Simulation summary

We ran r²SCAN+U on Sr4FeO5 (Immm) and found that its V/N is 16.0 Å³ per atom. We ran r²SCAN+rVV10 on HfTaSe (P4/nmm) and found that its V/N is 19.9 Å³ per atom.